Simulation summary

## Y3In4Al2 [C2/m]
LDA results
calculated electronic band gap: 0.0 eV

## Fe2TeS6 [P42/mnm], at 5 GPa
r2SCAN results
volume per atom: 18 Å3/atom

## MnNiTe2O8 [P-3m1]
HSE12s results
remark: doubtful: the run may have ended in a false, metastable or unconverged electronic or spin state; without LO-TO splitting
highest optical phonon frequency at Γ: 911 cm-1

## monoclinic AgCd2GaTe4 [Pm, No. 6]
PBEsol results
volume per atom: 32 Å3/atom